First-principles data

GaB2As3 (space group P3m1) by WC → density of states within about 0.4 eV of the Fermi level 0.098 states/eV per atom
PdTa2S3Se3, freestanding sheet by r²SCAN → density of states within about 0.4 eV of the Fermi level 0.138 states/eV per atom
TaWSSe3 (space group P3m1) by PBE (remark: doubtful: the average over energy may be far from the value at the Fermi level itself, and can even change the other way) → density of states within about 0.4 eV of the Fermi level 0.353 states/eV per atom
Cu4BiAsP2S4 (space group Pm) by LDA → density of states within about 0.4 eV of the Fermi level 0.121 states/eV per atom